Calculated properties

gaseous RhCp(PMe3), name: (cyclopentadienyl)(trimethylphosphine)rhodium by ωB97M-V//ωB97X-D3(BJ) (remark: a ground state's spin is unsure) => Rh 4d character of the orbital vacated on vertical ionization 40 %, C 2p character of the orbital vacated on vertical ionization 30 %, Rh 5s character of the orbital vacated on vertical ionization 17 %, P 3p character of the orbital vacated on vertical ionization 6 %, root-mean-square orbital radius r_rms of the electron removed by vertical ionization 1.9 Å
gaseous Rh(allyl)2, name: bis(allyl)rhodium by ωB97M-V//ωB97X-D3(BJ) (remark: spin-contaminated) => Rh 4d character of the orbital vacated on vertical ionization 48 %, C 2p character of the orbital vacated on vertical ionization 47 %, root-mean-square orbital radius r_rms of the electron removed by vertical ionization 1.8 Å